First-principles data

Calculations on an In_Pt⁰ center (next to 1 Hf, 3 In, 4 Pt and 3 Sc) in In2Pt4HfSc (space group P-6m2) (32 atoms per supercell) with DFT-r2SCAN yield an average outward relaxation of the first-neighbor shell around the defect of 0.070 Å and a max. displacement of host atoms of 0.237 Å.
Calculations on In3NAsSb (space group Cm) with MS-PBEl (remark: doubtful: it includes the strain energy of another functional's geometry) yield an enthalpy of formation of 0.1 eV atom⁻¹.
With HSE06+D3, we obtain for a sheet of ordered Hf0.5Zr0.5SSe (space group Cm) (layer count 1) an ionisation energy of 6.4 eV.
With DFT-r2SCAN, we obtain for the (010) MnB4 surface (space group Pnnm) (10.7 Å thick) (remark: doubtful) a surface energy σ of 4.0 J/m2.
Calculations on the (101) surface of SnGeSe4 (space group P-42c) (10.1 Å film) with DFT-HSE06 yield an electron affinity of 4.3 eV.
Calculations on the (11-20) ordered Sc0.5Al0.5N surface (space group P3m1) (8.3 Å thick) with DFT-HSE06 yield an electron affinity of 1.8 eV.
Calculations on a Va_Pd⁰ center (site 1 of 5) in AgPd14Cr (space group P4/mmm) (32 atoms per supercell) with DFT-HSE06 yield a density of electronic states g(E) within roughly 0.4 eV on either side of the Fermi level of 0.588 states/eV per atom, a spin polarization around the Fermi energy of -60.83 % and a largest local magnetic moment (spin contribution) of 3.621 μ_B.
Calculations on ordered ScHf0.5Zr2.5N4 (space group I4/mmm) with DFT-PBEsol yield a theoretical bandgap of 0.0 eV.